Simulation summary

We ran r2SCAN+D4 on N2O6I2 (space group C2) and found that its density is 3.02 g/cm³ and its energy above competing phases is 83 meV/atom.
We ran HSE06 on Sr3Yb2F10 (space group I4/mmm) and found that its calculated least direct gap is 2.16 eV.
We ran r2SCAN+rVV10 on rock salt RbCl and found that its formation energy is -2.28 eV/atom. When it is measured, the formation enthalpy is -430.5 kJ/mol (298 K).
We ran r2SCAN+U on Fe2ScNbO6 (space group No. 1) and found that its formation energy is -2.63 eV/atom.